First-principles data

r2SCAN-D4//ωB97X-D3(BJ) predicts that bond scission in a free Zn(SiH₃) molecule yielding Zn and SiH₃ (remark: not checked against measurements) has a bond dissociation energy (BDE) at 0 K of 0.69 eV.
harmonic transition-state theory on RPBE//rev-vdW-DF2 gives the reaction Ru(EtCp)2* → Ru(EtCp)* + (EtCp)* on Ru(0001) precovered with 5.0 H per nm² (1.59 nm² cell) (remark: the search may have missed a lower arrangement of the layer; a lower path, on which other bonds change too, may exist; the path may rise further; only an estimate, as no saddle converged; may be too fast, as any rise to the separated fragments isn't counted; the reactant is unbound in this method, so this means little) a log10(kf/s⁻¹) at 200 °C of -7.3, a log10(kf/s⁻¹) at 300 °C of -3.6 and a log10(kf/s⁻¹) at 400 °C of -1.1.
PBEsol on r2SCAN+rVV10 geometries gives a free-standing (001) film of 6 cation layers cut from polar orthorhombic (Pca21) HfO2 (polar axis c, with 1 × (F⁻ added on the positive face and H⁺ added on the negative face) per 26 Å² cell) (remark: not checked against measurements; rough, as the bare film leaves this phase) a ΔE_rxn per pair of charges added to the faces (clean-slab reference, HF consumed, exothermic if negative) of -0.941 eV.
LDA predicts that wurtzite Ga0.75Sc0.25N with compensating vacancies on 2.08% of the cation sites and compensating vacancies on 2.08% of the N sites (stress-free, one quasi-random Ga35Sc12N47 cell) (remark: not checked against measurements) has a square of the thickness-mode electromechanical coupling factor kt of 6.7 %.
RPBE//rev-vdW-DF2 predicts that the reaction TaCl5(g) + 4/3 (CH3)2NNH2(g) → TaN(s) + CH3NCH2(g) + 2/3 HCN(g) + 5 HCl(g) (remark: this method missed its lab check, putting depositions too far uphill) has an E_elec(products) − E_elec(reactants) of 2.81 eV, a free energy change of the reaction at 200 °C, 1 bar of each gas of -0.64 eV, a free energy change of the reaction at 300 °C, 1 bar of each gas of -1.23 eV and a free energy change of the reaction at 400 °C, 1 bar of each gas of -1.82 eV.
r2SCAN with half a core hole predicts that an O atom (neighbours Ga at 1.83 Å (which has 4 O), Ga at 1.84 Å (4 O), Zn at 2.03 Å (4 O)) in amorphous InGaZnO4 of low density (4.75 g/cm³) (defect-free, quenched sample 2, 1 eV broadening, energy scale calibrated to ZnO's measured peak) (remark: not checked against measurements; a learned potential made the glass) has an O K-edge XAS cross section at the maximum of the sole peak of 1.29 Mb.
PBE0-D3(BJ) predicts that the gas-phase reaction Cu4Cl4 → 4 CuCl (remark: not checked against measurements) has an enthalpy of dissociation at 298 K of 752.3 kJ/mol and a reaction entropy change, ΔSr, at 298 K and 1 bar of 455 J/(mol K).
HSE06 on r2SCAN+rVV10 geometries predicts that Mg-doped monoclinic ZrO₂ (P21/c) with Mg on 3.12% of cation sites and charge-compensating vacancies on 1.56% of O sites (clamped to the polar phase's (111) plane at 0% biaxial strain, in its own lowest orientation, one quasi-random Zr31MgO63 cell) (remark: not checked against measurements; the monoclinic phase is strongly distorted) has a ΔE vs. polar Pca21 film of 16.8 meV per formula unit.
r2SCAN+rVV10 gives the reaction Mo(cht)(CO)2* + H2 → Mo(cht)(CO)(H2)* + CO on amorphous Al2O3 with 7.2 OH per nm², carrying the product of Mo(cht)(CO)3 → Mo(cht)(CO)2* + CO (1.11 nm² cell) (remark: one patch of a glass that a learned potential made; the slab has a lower form) a dTS(Mo–H) of the bond formed in the reaction of 2.52 Å, a dTS(Mo–C) of the bond cleaved in the reaction of 3.14 Å and a lower limit of the transition-state imaginary frequency of 201 1/cm.
RPBE//r2SCAN+rVV10 gives the etch step (*Si)(*SiH)2SiH + HCl(g) → (*Si)(*SiH)2SiCl + H2(g) (HCl replacing H) on Si(110), with one H on each top Si atom (1.25 nm² cell) (remark: not checked against measurements; includes a rearrangement after desorption) a desorption energy E_des of the volatile product of -0.99 eV.
r2SCAN+rVV10 gives F on Sb's site in AlSb in F-43m a r_min(F–Al), charge state q = +2 of 1.92 Å, a fluorine displacement from the lattice site in the +2 charge state of 1.10 Å, a r_min(F–Al), charge state q = -2 of 1.80 Å and a fluorine displacement from the lattice site in the -2 charge state of 1.34 Å.
RPBE-D3//r2SCAN+rVV10 predicts that pyridine adsorbed on 4H-SiC(0001), with one H on each top Si atom (coverage 1.02 per nm², intact) (remark: not checked against measurements) has an E_ads (negative for stable adsorption) of -0.35 eV.
r2SCAN gives an O atom (neighbours Zn at 1.98 Å (which has 4 O), In at 2.08 Å (5 O), In at 2.12 Å (5 O)) in amorphous indium gallium zinc oxide with an atomic ratio of In:Ga:Zn = 5:1:3 (defect-free, quenched sample 4) (remark: not checked against measurements; a learned potential made the glass) an initial-state O 1s core-level binding energy shift relative to the O average in the defect-free film of -0.56 eV.
HSE06 on r2SCAN geometries predicts that an O atom (neighbours Ga at 1.85 Å (which has 3 O), Ga at 1.85 Å (4 O), Zn at 1.99 Å (4 O); 3.13 Å from the defect) at an O vacancy (charge +1; the missing O was bonded to 1 Ga and 2 Zn; nearest metals Ga at 1.8 Å, Zn at 2.0 Å, Zn at 2.3 Å, Zn at 3.1 Å and Zn at 3.1 Å) in amorphous indium gallium zinc oxide with an atomic ratio of In:Ga:Zn = 1:1:4 (remark: not checked against measurements; a learned potential made the glass; this form is never the stable one in HSE06) has an isotropic ¹⁷O hyperfine constant a_iso of -43.9 MHz, an oxygen-17 principal hyperfine parameter A of smallest magnitude of -33.3 MHz, a ¹⁷O HFC tensor principal value of intermediate magnitude of -33.6 MHz and a principal value of A(¹⁷O) with the largest magnitude of -64.8 MHz.
LAK on r2SCAN geometries predicts that an H atom (of a hydroxyl; nearest O at 1.044 and 1.43 Å; its O has Ga at 1.84 Å (which has 4 O), Ga at 1.94 Å (3 O)) at interstitial H (charge -1; as a hydroxyl; nearest metals Ga at 2.5 Å, Ga at 2.6 Å, Ga at 2.6 Å, Ga at 2.7 Å and Ga at 3.0 Å) in Ga₂O₃ in the amorphous phase (remark: such values missed their lab check, which had only other elements; a learned potential made the glass; metals trap two of the electrons, and in HSE06 such forms are almost never as stable as charge +1) has a ²H quadrupole coupling constant C_Q of 0.112 MHz and an electric-field-gradient (EFG) asymmetry η of 0.11.
ωB97M-V//r2SCAN+rVV10 predicts that O₃ adsorbed on fluorinated rutile SnO₂(110) with 4.7 terminal and 4.7 bridging F per nm² (coverage 0.78 per nm², intact) (remark: not checked against measurements; depends on the slab's thickness) has an E_ads (negative for stable adsorption) of -0.30 eV.
r2SCAN+rVV10 gives an unsupported 4-cation-layer (101) slab cleaved from ferroelectric o-Hf₀.₅Zr₀.₅O₂ (Pca21) (polar axis c, Hf and Zr in alternate planes, with 3 H2O taken up on each face and 1 × (H⁺ taken off on the positive face and H⁺ added on the negative face) per 37 Å² cell) (remark: not checked against measurements) a mean Bader charge of the cations in cation layer 1 from the face the polarization points toward of 2.67 e, a mean Bader charge of the cations in cation layer 2 from the face the polarization points toward of 2.68 e, a mean Bader charge of the cations in cation layer 3 from the face the polarization points toward of 2.68 e and a mean Bader charge of the cations in cation layer 4 from the face the polarization points toward of 2.67 e.
ωB97M-V/SMD//B3LYP-D4 with 12 explicit outer waters predicts that the aqueous equilibrium [WO2(O2)(OH)]⁻ + H2O2 ⇌ [WO(O2)2(OH)(H2O)]⁻ (ligand, in any protonation state: peroxide) (remark: not checked against measurements, and ωB97M-V/SMD's mean absolute error on binding constants is 1.8 log units) has a log K value for the reaction at 25 °C of 9.3 and a standard reaction free energy ΔG° at 25 °C of -53.4 kJ/mol.
LAK ΔSCF on r2SCAN geometries predicts that an O atom (of a hydroxyl; neighbours Ga at 2.15 Å (which has 6 O), In at 2.26 Å (5 O), In at 2.40 Å (5 O); H at 0.998 Å; 1.0 Å from the defect) at interstitial H (charge -1; as a hydroxyl; nearest metals Ga at 2.4 Å, Zn at 2.6 Å, In at 2.7 Å, Ga at 2.8 Å and In at 2.9 Å) in amorphous indium gallium zinc oxide with an atomic ratio of In:Ga:Zn = 3:2:1 (remark: a learned potential made the glass; it may ionize in a larger cell; metals trap two of the electrons, and in HSE06 such forms are almost never as stable as charge +1; without the cell's charged background, about 0.2 eV higher per unit of positive charge) has a ΔBE(O 1s) relative to the O mean in the defect-free film of 1.10 eV.
PBEsol + defect scattering theory gives Ge on Ti's site in TiSi2 in Fddd (with a the shortest axis and c the longest) (remark: not checked against measurements) an isotropic average of the dilute-limit defect resistivity per at.% of 33.4 μΩ cm per at.%.
optB88-vdW//rev-vdW-DF2 gives the dissociation of adsorbed CCHCHCO into adsorbed CCCHCO and H on Mo(110) (remark: not checked against measurements) a reaction energy at infinite separation of the adsorbed species of 0.13 eV.
r2SCAN+rVV10 in VASP gives HBr adsorbed at the bare (101) facet of anatase-phase TiO₂ (coverage 0.86 per nm², intact) (remark: not checked against measurements; at best metastable, as a reacted form is lower in r2SCAN+rVV10) an E_ads (negative for stable adsorption) of -0.43 eV.
transition-state theory on rev-vdW-DF2//r2SCAN+rVV10 gives the reaction OH* + BuPO3H2 → O2P(OH)Bu* + H2O (BuPO3H2 = butylphosphonic acid) on amorphous Ta2O5 with 4.7 OH per nm² (1.27 nm² cell, gas at 10 Pa) (remark: not checked against measurements; one patch of a glass that a learned potential made; the slab has a lower form; with estimated vibrations) an EA (Arrhenius) for volatile product desorption at 250 °C of 1.10 eV and a log10 of the desorption rate constant of the gaseous product in s⁻¹ at 250 °C of 5.6.
scalar-relativistic r2SCAN predicts that a pair of neutral O and Ar atoms in vacuum (lowest electronic state found, the interaction energy over the bare nuclei's repulsion) (remark: not checked against measurements) has an interatomic screening function at 0.35 Å separation of 0.162, an interatomic screening function at 0.4 Å separation of 0.134, an interatomic screening function at 0.45 Å separation of 0.113, an interatomic screening function at 0.5 Å separation of 0.0965, an interatomic screening function at 0.6 Å separation of 0.0678 and an interatomic screening function at 0.7 Å separation of 0.0445.
transition-state theory on rev-vdW-DF2 gives one gold atom adsorbed on the bare (001) face of β-phase Mo₂N (remark: the same calculation in r2SCAN+rVV10 missed its lab check on barriers) a single-path hopping rate in the second most favourable direction at 25 °C of 6.9e-05 s⁻¹, a single-path hopping rate in the second most favourable direction at 100 °C of 0.15 s⁻¹, a single-path hopping rate in the second most favourable direction at 250 °C of 1000 s⁻¹ and a single-path hopping rate in the second most favourable direction at 400 °C of 130000 s⁻¹.
RPBE//rev-vdW-DF2 predicts that the decomposition of surface-bound CHCHC to surface-bound CHC and CH on silicon-terminated tetragonal MoSi₂(112) (remark: a much lower path may exist) has an activation barrier relative to the adsorbed reactant of 2.62 eV.
r2SCAN+rVV10 predicts that wz-GaN:Be,Sn with 12.5% Be and 12.5% Sn as percentages of all cation sites (stress-free, one quasi-random Ga36Be6Sn6N48 cell) (remark: not checked against measurements) has a square of the thickness-mode electromechanical coupling factor kt of 2.1 %.
PBEsol on r2SCAN+rVV10 geometries gives a free-standing (001) film of 6 cation layers cut from polar orthorhombic (Pca21) HfO2 (polar axis c, 1×2 cell, with 2 × (OH⁻ added on the positive face and H⁺ added on the negative face), doped with 1 Al for Hf and 1 interstitial H per 52 Å² cell, dopants in the outermost cation layer at the polarization's positive face) (remark: not checked against measurements) an energy of solution of aluminum from corundum and H₂O, forming monoclinic HfO₂ of -0.873 eV per Al.
r2SCAN+rVV10 gives antipolar orthorhombic (Pbca) HfO2 with Y on 6.25% of the cation sites and compensating vacancies on 1.56% of the O sites, with the dopants filling adjacent cation planes in turn, normal to the polar phase's b axis (stress-free, Hf30Y2O63 cell) a V per cation of 33.26 Å^3.
LDA on PBEsol geometries gives antisite disorder in TiSi in Pnma (long-range order parameter 0.90, where 1 is ordered and 0 random) (remark: run without spin, though such a defect may be magnetic) an electronic density of states at the Fermi energy, N(EF) of 0.50 states/(eV atom) and an energy per atom relative to the perfect crystal of 0.145 eV atom⁻¹.
transition-state theory on ωB97M-V//PBE0-D3(BJ) gives the gas-phase reaction IrBr3 + NH3 → IrBr2(NH2) + HBr (remark: not checked against measurements; a ground state's spin is unsure; the products need a change of spin; the barrier from the reactants' complex may be much higher) a lg(k′/s⁻¹) at 200 °C and 100 Pa coreactant partial pressure, pseudo-first-order of 0.1, a lg(k′/s⁻¹) at 300 °C and 100 Pa coreactant partial pressure, pseudo-first-order of 0.6 and a lg(k′/s⁻¹) at 400 °C and 100 Pa coreactant partial pressure, pseudo-first-order of 1.0.
r2SCAN gives wz-ZnO with a cation-site Sr concentration of 25% (stress-free, one quasi-random Zn36Sr12O48 cell, uniform polarization reversal through the layered hexagonal structure) (remark: not checked against measurements) a ferroelectric switching barrier of 143.7 meV per formula unit, an energy of the switched state referenced to the as-built state, dopants staying on the same sites of 10.0 meV per formula unit and a ferroelectric polarization Ps along c, half of the total reversal 2P_s of 71.3 μC/cm2.